First-principles data

* CeS2Cl5 (P1): r2SCAN+rVV10 nearest-neighbour S–S distance 1.91 Å, minimum sulfur–chlorine bond distance d_min 2.09 Å, minimum cerium–chlorine bond distance d_min 2.78 Å